According to r2SCAN, AlCr3VS8 in R3m has a total magnetic moment per atom of 0.0 Bohr magnetons per atom.
According to r2SCAN, Fe6Ga2N in #123 has a total magnetic moment per atom of 0.6 Bohr magnetons per atom.
According to r2SCAN+rVV10, RbCuPuTe2Se in #11 has a total magnetic moment per atom of 0.0 Bohr magnetons per atom.
At the r2SCAN level, CaLa3Co in #12 shows a total magnetic moment per atom of 0.0 Bohr magnetons per atom.
According to r2SCAN+U, Ca2FeAlO5 in Ima2 has a total magnetic moment per atom of 0.0 Bohr magnetons per atom.
At the r2SCAN+U+rVV10 level, Cs2CaCrI6 in #12 shows a total magnetic moment per atom of 0.0 Bohr magnetons per atom.
At the r2SCAN level, La5Pt2Bi in #140 shows a total magnetic moment per atom of 0.1 Bohr magnetons per atom.
According to r2SCAN+rVV10, AgCrO4 in #12 has a total magnetic moment per atom of 0.0 Bohr magnetons per atom.